Simulation summary

According to r²SCAN+rVV10, the (100) surface of HfZr2TiO8 (space group P21) has a γ_surf of 1.52 J m-2. According to HSEsol, AlBCaO4 (space group Ccc2, No. 37) has an ε_inf of 2.50, a min. optical phonon freq. (Γ point) of 85 cm^-1 and a maximum phonon frequency ω_max at Γ (with NAC) of 1424 cm^-1. According to HSE06 hybrid DFT, Be2C4HfW2 (space group P-3m1, No. 164) has a cell volume per atom of 9.6 Å3/atom. At the r²SCAN+U level, Nb6O14TiV4 (space group C2/c, No. 15) shows a max. atomic moment of 2.22 μB, a volume magnetization μ_0M of 0.00 T and a ferromagnetic stabilization energy relative to the lowest competing magnetic order of -167 meV per magnetic atom.